compound	symmetry	case	functional	result
Hf3 P1 Te3	P2₁/m	neutral point defect V_Hf (12-fold site), 28-atom cell	HISS	density of states within about 0.4 eV of the Fermi level 0.289 states/eV per atom
C1 Ge5 Si1	Imm2	point defect In_Ge (site 7 of 10), 5% In	DFT-LDA	density of states within about 0.4 eV of the Fermi level 0.141 states/eV per atom
HfZr2Ti5N8	R3m	O substituting for N (site 6 of 8), 4.17% O	r2SCAN meta-GGA	density of states within about 0.4 eV of the Fermi level 0.388 states/eV per atom
Ti₉NbZn₂ intermetallic	P4/mmm	point defect Mg_Ti (site 2 of 4), 1 in 18	r2SCAN meta-GGA	density of states within about 0.4 eV of the Fermi level 1.200 states/eV per atom
LiLa3Ti4O12	Cm	-	r²SCAN+rVV10	density of states within about 0.4 eV of the Fermi level 0.316 states/eV per atom
Hf₇NbRh₂Zn₂ intermetallic	Cm	close pair	DFT (PBEsol)	density of states within about 0.4 eV of the Fermi level 0.663 states/eV per atom
Hf₄NiSi (hafnium nickel silicide)	P4/mcc	neutral point defect Hf_Ni, 24-atom cell	v2-sregTM	density of states within about 0.4 eV of the Fermi level 0.918 states/eV per atom
Al3 B1 N2 P2	P3m1	neutral point defect Oᵢ, 32-atom cell	DFT-LDA	density of states within about 0.4 eV of the Fermi level 0.079 states/eV per atom
Pd3B	Pnma	Ag substituting for Pd (14-fold site), 8.33% Ag	HSE06 hybrid DFT	density of states within about 0.4 eV of the Fermi level 0.294 states/eV per atom
HfTaAl₄ intermetallic	F4̄3m	neutral point defect V_Hf, 48-atom cell	rSCAN	density of states within about 0.4 eV of the Fermi level 0.380 states/eV per atom
Pd₂BiO₄ (palladium bismuth oxide)	P1̄	point defect Pt_Pd (site 3 of 4), 1 in 8	r²SCAN+SOC	density of states within about 0.4 eV of the Fermi level 0.241 states/eV per atom
Th3P4-type La₃Te₄	-	point defect Br_Te, 1 in 16	optPBE-vdW	density of states within about 0.4 eV of the Fermi level 0.882 states/eV per atom
Pd₅AuAl₆ intermetallic	P2/m	neutral point defect V_Al (next to 6 Al, 2 Au and 6 Pd), 24-atom cell	r2SCAN meta-GGA	density of states within about 0.4 eV of the Fermi level 0.309 states/eV per atom
ZrNb₂N₃ (zirconium niobium nitride)	P6̄m2	neutral point defect V_N (site 1 of 3), 48-atom cell	v2-sregTM	density of states within about 0.4 eV of the Fermi level 0.335 states/eV per atom
MAX-phase Ti₂GaN	-	point defect In_Ti, 1 in 16	r²SCAN+D3(BJ)	density of states within about 0.4 eV of the Fermi level 0.421 states/eV per atom
Zr₃Au₃Cu₂ intermetallic	P6̄2m	point defect Nb_Zr, 1 in 9	rev-vdW-DF2	density of states within about 0.4 eV of the Fermi level 0.862 states/eV per atom
YMnGe (yttrium manganese germanide)	Pnma	-	vdW-DF-C09	density of states within about 0.4 eV of the Fermi level 0.799 states/eV per atom; largest spin moment on one atom 2.971 μB
Ca2NiC2	P-3m1	neutral Ni vacancy, 30-atom cell	HSE06 hybrid DFT	density of states within about 0.4 eV of the Fermi level 0.426 states/eV per atom
Ti₄Ni₂P₃ (titanium nickel phosphide)	Amm2	-	HISS	density of states within about 0.4 eV of the Fermi level 0.336 states/eV per atom
MoAl5	R-3c	-	HSE06 hybrid DFT	density of states within about 0.4 eV of the Fermi level 0.228 states/eV per atom
AgCuO₂ (silver copper oxide)	P6₃/mmc	point defect Cd_Cu, 1 in 8	DFT (PBEsol)	density of states within about 0.4 eV of the Fermi level 0.670 states/eV per atom; spin polarisation near the Fermi level 7.63 %; net spin moment of the cell 6.579 μB; largest spin moment on one atom 0.666 μB
Ba₂CaAu intermetallic	R3m	point defect Rb_Ba (12-fold site), 25% Rb	r²SCAN+SOC	density of states within about 0.4 eV of the Fermi level 0.913 states/eV per atom
Sr₃Ag₉Zn₂ intermetallic	Immm	point defect Ca_Sr (16-fold site), 16.7% Ca	v2-sregTM	density of states within about 0.4 eV of the Fermi level 0.389 states/eV per atom
Ce₄Rh₁₂Si (cerium rhodium silicide)	Im3̄m	neutral point defect Rh_Ce, 34-atom cell	DFT-LDA	density of states within about 0.4 eV of the Fermi level 1.126 states/eV per atom
Ba₆Ag₅Ga intermetallic	C2/m	-	vdW-DF3-opt2	density of states within about 0.4 eV of the Fermi level 0.804 states/eV per atom
MgSc₄Zr intermetallic	P4/mmm	point defect Nb_Sc (next to 8 Sc and 4 Zr), 1 in 16	MS-B86bl	density of states within about 0.4 eV of the Fermi level 1.329 states/eV per atom
Sr2TaNbO6	P4/mmm	-	HSE12s	density of states within about 0.4 eV of the Fermi level 0.199 states/eV per atom
NiAs-type IrSn	-	-	DFT (PBEsol)	density of states within about 0.4 eV of the Fermi level 0.449 states/eV per atom
Si4GeSn3	Pmm2	-	HSE06 hybrid DFT	density of states within about 0.4 eV of the Fermi level 0.019 states/eV per atom
YPd₂Ga intermetallic	Pnma	-	DFT (PBEsol)	density of states within about 0.4 eV of the Fermi level 0.503 states/eV per atom
HfNbAu intermetallic	P4/nmm	neutral point defect Hf_Nb, 24-atom cell	TM	density of states within about 0.4 eV of the Fermi level 0.790 states/eV per atom
Cr₂FeGaN (chromium iron gallium nitride)	P4/mmm	neutral point defect Fe_Cr, 30-atom cell	r2SCAN meta-GGA	density of states within about 0.4 eV of the Fermi level 0.676 states/eV per atom; spin polarisation near the Fermi level 0.56 %; net spin moment of the cell 46.26 μB; largest spin moment on one atom 2.542 μB